* In3AlSb4 (space group Amm2): HISS V/N 32.9 A^3/atom